DFT results

When the reaction BuSH → SBu* + H* (by S-H scission, opening one of the surface's Si-O bonds; BuSH = butanethiol) on (101) surface of α-cristobalite SiO₂ with 4.9 single Si-OH groups per nm² (1.63 nm² cell, gas at 10 Pa) is calculated with transition-state theory on HSE06-D3(BJ)//r²SCAN+rVV10 (remark: r2SCAN+rVV10 missed its lab check on sticking probabilities; the product can fall back, so it assumes a further step that takes 1 s; with estimated vibrations), the log10(net TOF / s⁻¹) at 150 °C, without competing reactions is -25.7, the log10(net TOF / s⁻¹) at 250 °C, without competing reactions is -23.6, the log10(net TOF / s⁻¹) at 350 °C, without competing reactions is -22.2 and the log10(net TOF / s⁻¹) at 450 °C, without competing reactions is -21.1.